- gaseous Rh(EtCp)⁺, cation of: (ethylcyclopentadienyl)rhodium: ωB97M-V//ωB97X-D3(BJ) ground-state multiplicity 2
- gaseous Rh(hfac)(cod), cod: 1,5-cyclooctadiene, hfac: hexafluoroacetylacetonato: ωB97M-V//PBE0-D3(BJ) spin multiplicity of the ground state 1
- gaseous Mg(OMe)⁺, cation of: methoxomagnesium: ωB97M-V//ωB97X-D3(BJ) ground-state multiplicity 1
- gaseous Ta(NtBu)Cl, name: (tert-butylimido)chlorotantalum: ωB97M-V//ωB97X-D3(BJ) (remark: spin-contaminated) ground-state multiplicity 1
- gaseous CMe, name: methylcarbon: ωB97M-V//ωB97X-D3(BJ) ground-state multiplicity 2
- gaseous MoH(CO), name: carbonylhydridomolybdenum: ωB97M-V//ωB97X-D3(BJ) ground-state multiplicity 6
- gaseous AlCl(PH3), name: chloro(phosphine)aluminium: ωB97M-V//ωB97X-D3(BJ) ground-state multiplicity 1
- gaseous CMe2, name: dimethylcarbon: ωB97M-V//ωB97X-D3(BJ) (remark: a ground state's spin is unsure) ground-state multiplicity 1
- gaseous SbMe: ωB97M-V//PBE0-D3(BJ) spin multiplicity of the ground state 3
- gaseous ReO2Cl, name: chlorodioxorhenium: ωB97M-V//ωB97X-D3(BJ) ground-state multiplicity 1
- gaseous TiCp(OH)2⁻, anion of: (cyclopentadienyl)dihydroxotitanium: ωB97M-V//ωB97X-D3(BJ) (remark: a ground state's spin is unsure) ground-state multiplicity 3
- gaseous Sn(SH), name: (sulfanyl)tin: ωB97M-V//ωB97X-D3(BJ) ground-state multiplicity 2
- gaseous OsCp⁻, anion of: (cyclopentadienyl)osmium: ωB97M-V//ωB97X-D3(BJ) (remark: a ground state's spin is unsure) ground-state multiplicity 3
- gaseous Mo(OH)3⁺, cation of: trihydroxomolybdenum: ωB97M-V//ωB97X-D3(BJ) (remark: a ground state's spin is unsure) ground-state multiplicity 3
- gaseous MoCpCl(CO)2, name: dicarbonylchloro(cyclopentadienyl)molybdenum: ωB97M-V//ωB97X-D3(BJ) (remark: a ground state's spin is unsure) ground-state multiplicity 1
- gaseous RuCl⁻, anion of: ruthenium monochloride: ωB97M-V//ωB97X-D3(BJ) ground-state multiplicity 5
- gaseous Ru(O2CH)3⁺, cation of: tris(formato)ruthenium: ωB97M-V//ωB97X-D3(BJ) ground-state multiplicity 3
- gaseous IrI⁻, anion of: iridium monoiodide: ωB97M-V//ωB97X-D3(BJ) (remark: a ground state's spin is unsure) ground-state multiplicity 4
- gaseous Mo(MeCp)(CO)2(NO)⁻, anion of: dicarbonyl(methylcyclopentadienyl)(nitrosyl)molybdenum: ωB97M-V//ωB97X-D3(BJ) ground-state multiplicity 2
- gaseous BH(PH3)⁺, cation of: hydrido(phosphine)boron: ωB97M-V//ωB97X-D3(BJ) ground-state multiplicity 2
- gaseous HfCl2(NH3)⁻, anion of: amminedichlorohafnium: ωB97M-V//ωB97X-D3(BJ) ground-state multiplicity 2
- gaseous PtBr(CO)2⁺, cation of: bromodicarbonylplatinum: ωB97M-V//ωB97X-D3(BJ) ground-state multiplicity 1
- gaseous PO⁻, anion of: phosphorus monoxide: ωB97M-V//ωB97X-D3(BJ) ground-state multiplicity 3
- gaseous NiH(acac)⁺, cation of: (acetylacetonato)hydridonickel: ωB97M-V//ωB97X-D3(BJ) ground-state multiplicity 2
- gaseous FCN, name: cyanogen fluoride: ωB97M-V//ωB97X-D3(BJ) ground-state multiplicity 1
- gaseous Sb(SiMe3)2⁻, anion of: bis(trimethylsilyl)antimony: ωB97M-V//ωB97X-D3(BJ) ground-state multiplicity 1
- gaseous ReO(OMe), name: methoxooxorhenium: ωB97M-V//ωB97X-D3(BJ) ground-state multiplicity 3
- gaseous CoBr3⁺, rearranged, cation of: cobalt tribromide: ωB97M-V//ωB97X-D3(BJ) ground-state multiplicity 4
- gaseous CrCp⁺, cation of: (cyclopentadienyl)chromium: ωB97M-V//ωB97X-D3(BJ) ground-state multiplicity 5
- gaseous MoO2F⁺, cation of: fluorodioxomolybdenum: ωB97M-V//ωB97X-D3(BJ) ground-state multiplicity 1
- gaseous TiMeF, name: fluoro(methyl)titanium: ωB97M-V//ωB97X-D3(BJ) ground-state multiplicity 3
- gaseous HfCp2F⁻, anion of: bis(cyclopentadienyl)fluorohafnium: ωB97M-V//ωB97X-D3(BJ) ground-state multiplicity 1